Computed values

| crystal | symmetry | case | theory | remark | result |
|---|---|---|---|---|---|
| Ba2Sr3Pd | No. 71 | under biaxial strain of -2.4% in the (001) plane | MS0 | - | average volume per atom 50.3 Å³/atom |
| NdHI2 | No. 194 | - | HSE12s | - | magnetization M 0.75 μB/atom |
| Cd2SSe | R3m | -1.5% biaxial strain in the (0001) plane | PBEsol on HSE06 bands + spin-orbit coupling | - | 300 K electron mobility averaged over x, y and z 557.2 cm²/(V s); mean electron mobility in the plane of strain at room temperature 551.4 cm²/(V s); μe at room temperature (⊥ strained plane) 568.7 cm²/(V s); p-type carrier mobility at room temperature (orientational average) 59.18 cm²/(V s); average hole mobility in the strained plane at room temperature 79.47 cm²/(V s); μp normal to the strained plane at room temperature 18.58 cm²/(V s) |
| Rh2Ni2Mg3In | No. 69 | - | PBEsol+DMFT | - | maximum PM-phase persistent d-shell moment 0.039 Bohr magnetons; largest instantaneous d-shell magnetic moment 1.006 Bohr magnetons; quasi-particle mass in units of the bare band mass 1.198 |
| Ag4CaSb2 | No. 166 | - | GGA-PBEsol | without LO-TO splitting | highest optical phonon frequency at Γ 167 cm-1 |
| NbTa2 | No. 227 | with the lattice vectors of ZrTa2 | SCAN | - | calculated Eg 0.00 eV |
| inverse Heusler Fe2CoSi | F-43m | - | GGA-PBEsol | - | mean density of states in a window of roughly ±0.2 eV centred on EF 0.412 states/eV per atom; mean Fermi velocity ⟨vF⟩ 4.070 10⁵ m/s; near-EF spin polarization 47.20 %; max. atomic spin moment ms 2.622 Bohr magnetons |
| CsMgAs | P4/nmm | - | r²SCAN | doubtful | harmonic average of the effective mass of holes over crystal directions 0.749 m0 |
| HfPtS3Te | P3m1 | - | LDA | - | formation energy from the elements -1.02 eV atom⁻¹ |
| RbRaF6 | No. 200 | - | GGA-PBEsol | - | average volume per atom 17.3 Å³/atom |
| Cd2GeTe4 | No. 82 | - | SCAN | - | calculated Eg 0.79 eV |
| aluminum tantalate (AlTaO4) | No. 65 | - | GGA-PBEsol | - | static dielectric constant 45.3 |
| ScGe2GaSeS4 | No. 8 | with the lattice vectors of ScGe2SbSeS4 | GGA-PBEsol | doubtful | mean electronic dielectric constant ε∞ 16.90; directionally averaged long-wavelength refractive index 4.111 |
| RbKZn2Sb2 | No. 164 | - | HSE | - | mass density 4.181 g/cm^3; average nearest-neighbor distance 3.022 Å; cell parameter a 4.559 Å; mean Sb-site bond distance (CN = 3) 2.633 Å |
| KLaTi2O6 | No. 44 | - | MACE-MPA-0 (machine-learned potential) | - | average volume per atom 12.2 Å³/atom |
| Ge3C | No. 160 | [11-20] axis strained uniaxially by -2.25% | optB88-vdW | - | calculated Eg 0.00 eV |